Computed values

RPBE//r²SCAN+rVV10 predicts that the reaction O-Sb(OEt)2* + H → O-Sb(OEt)(OCHMe)* + H2 (hydrogen abstraction by a radical; following O-H* + Sb(OEt)3 → O-Sb(OEt)2* + EtOH; the grafted Sb is bonded to one O of the surface) on α-cristobalite SiO2(101) with single silanols (one OH per surface Si) at 4.9 per nm² (1.63 nm² cell) (remark: not checked against measurements) has a precursor-state adsorption energy before reaction (negative = bound) of 0.07 eV, a net reaction energy including product desorption, from separated reactants to separated products of -0.56 eV, a reaction energy from separated reactants to adsorbed products, before desorption of -0.55 eV and an E_des of the gaseous product of -0.01 eV.